Calculated properties

C13H16N2O2S [P-1] was studied in r2SCAN+rVV10, where its bulk modulus B0 equals 14 GPa. Within r²SCAN, TaNi2Pt [Cmcm] is found to have a g(EF) of 0.49 per eV per atom. HfZrInC [R3m] was studied in r²SCAN, where its formation energy from the elements equals -0.81 eV per atom. Within r²SCAN, ScZr2AuN [P4/mmm] is found to have a mean imaginary dielectric constant ε₂ due to interband transitions at wavelengths of 800 to 2500 nm of 19. CaBi2Cu2O4Te2 [I4/mmm] was studied in r2SCAN+rVV10, where its tellurium 5p density of states at the Fermi energy per eV per tellurium atom equals 0.55. Within r²SCAN, WCr3 [Fm-3m] is found to have a reflectivity for light of wavelength 450 nm of 61 %, a reflectivity for light of wavelength 550 nm of 58 %, a reflectivity for light of wavelength 633 nm of 61 % and a reflectivity for light of wavelength 650 nm of 61 %. Ca2CuAuN [P21/m] was studied in r²SCAN, where its plasma frequency ωp equals 3.20 eV, its RMS Fermi velocity equals 4.01 ×10⁵ m/s, its ρ0 × λ equals 25.6 ×10⁻¹⁶ Ω m², its minimum plasma energy ħω_p equals 1.17 eV, its maximum plasma frequency equals 5.11 eV and its ρλ product along the best axis equals 12.2 ×10⁻¹⁶ Ω m². Within r²SCAN, ScRu2RhGa4 [R-3m] is found to have a volume of 14.5 Å3/atom. Within r²SCAN, shandite-type Ni3Tl2S2 is found to have an average QTAIM charge of Ni of 0.24 e, an average QTAIM charge of Tl of 0.37 e and an average QTAIM charge of S of -0.73 e. Within r2SCAN+U shifted to the HSE06 gap, Na2CaVCl6 [R3] is found to have a refractive index extrapolated to infinite wavelength of 1.66, an ε∞ of 2.77, a RI at 589 nm of 1.69, a double refraction at long wavelengths of 0.000, a birefringence Δn at 589 nm of 0.000 and a constringence of 46. Within r²SCAN, V4Mn2Ga3C3 [C2/c] is found to have a Vzz at the Mn nucleus of 1.23 ×10²¹ V/m², a η of the EFG at Mn of 0.57, a Mn quadrupolar coupling magnitude of 9.83 MHz and a highest nuclear quadrupole resonance frequency of manganese of 2.79 MHz. Au3AlBi2 [Pm] was studied in r²SCAN, where its reflectivity for light of wavelength 450 nm equals 73 %, its reflectivity for light of wavelength 550 nm equals 74 %, its reflectivity for light of wavelength 633 nm equals 73 % and its reflectivity for light of wavelength 650 nm equals 72 %. EuPd2Al3 [P6/mmm] was studied in r²SCAN, where its magnetization M equals 1.19 μ_B/atom. Within r2SCAN+rVV10, KHgPuS3 [Cmcm] is found to have a Pu spin moment magnitude (with SOC) of 4.60 μ_B and a net spin magnetisation including spin-orbit coupling of 4.86 μB per formula unit. Within r2SCAN+rVV10, C3H6AuIN2S [P21/c] is found to have a C44 of 8.4 GPa, a C55 of 13.3 GPa, a C66 of 7.3 GPa, a C15 of -3.3 GPa, a C25 of 4.8 GPa and a C35 of -2.7 GPa. Within r²SCAN, HfZr2NiRh2Al3 [Amm2] is found to have a nearest-neighbour Ni–Al distance of 2.44 angstrom, a nearest-neighbour Rh–Al distance of 2.71 angstrom, a nearest-neighbour Hf–Rh distance of 2.74 angstrom and a nearest-neighbour Zr–Rh distance of 2.76 angstrom. ScPtSi [P-62m] was studied in r²SCAN, where its nearest-neighbour Pt–Si distance equals 2.47 angstrom and its nearest-neighbour Sc–Si distance equals 2.78 angstrom. Within r2SCAN+rVV10, Ta2CTeS [P3m1] is found to have a mean imaginary dielectric constant ε₂ due to interband transitions at wavelengths of 800 to 2500 nm of 33. Within r²SCAN, HoPdTl [P-62m] is found to have an electron occupation of the 6p subshell per thallium atom of 2.2 and a band center ε_6p − EF of occupied Tl states of -2.33 eV. Ni3Pt2Ga2 [C2/m] was studied in r²SCAN, where its C11 equals 287 GPa, its C12 equals 182 GPa, its C13 equals 154 GPa, its C22 equals 222 GPa, its C23 equals 167 GPa and its C33 equals 232 GPa. LaNi2RuGa4 [R-3m] was studied in r²SCAN, where its mean atoms-in-molecules (AIM) basin volume for La equals 24.0 Å³, its mean atoms-in-molecules (AIM) basin volume for Ni equals 14.8 Å³, its mean atoms-in-molecules (AIM) basin volume for Ru equals 16.2 Å³ and its mean atoms-in-molecules (AIM) basin volume for Ga equals 15.7 Å³. RbNp(SO4)2 [P21/c] was studied in r²SCAN, where its C46 equals 9.1 GPa. Within HSE, AuGeP [C2] is found to have a computed energy band gap of 0.64 eV. Within r²SCAN, BaIrAl3 [Pm-3m] is found to have an interband contribution to ε2 at 0.5 eV of 20, an interband contribution to ε2 at 0.75 eV of 16, an interband contribution to ε2 at 1 eV of 13, an interband contribution to ε2 at 1.25 eV of 11, an interband contribution to ε2 at 1.5 eV of 9.5 and an interband contribution to ε2 at 2 eV of 12. Y2FeGaC [P4/mmm] was studied in r²SCAN, where its volume equals 18.6 Å3/atom. Ra3Mn2O8 [R-3m] was studied in r2SCAN + SOC, where its orbital moment μL of Mn for spins parallel to the c axis equals -0.023 μ_B and its orbital moment μL of Mn for spins parallel to the a axis equals -0.024 μ_B. Within r²SCAN, BaCa2Ge3O9 [P-1] is found to have an E_above_hull of 0.0 meV atom⁻¹, a cohesive energy Ec of 5.43 eV per atom and a D_calc of 4.48 g cm⁻³. Within r²SCAN, Sr3Pd7In2 [R-3m] is found to have a nearest-neighbour Pd–In distance of 2.70 angstrom, a Pd–Pd nearest-neighbor distance of 2.76 angstrom, a nearest-neighbour Sr–Pd distance of 3.25 angstrom and a nearest-neighbour Sr–In distance of 3.32 angstrom. Ca2Rh2GeSi [P4mm] was studied in r²SCAN, where its g(EF) equals 0.46 per eV per atom. Cs2MnGeCl6 [Fm-3m] was studied in r2SCAN+U+rVV10, where its formation energy from the elements equals -1.74 eV per atom. ScZr2Ni3Al3 [Amm2] was studied in r²SCAN, where its Zr quadrupolar coupling magnitude equals 15.2 MHz and its highest nuclear quadrupole resonance frequency of zirconium equals 4.34 MHz. Ba2NiPdN [P4/mmm] was studied in r²SCAN, where its formation energy from the elements equals -0.54 eV per atom.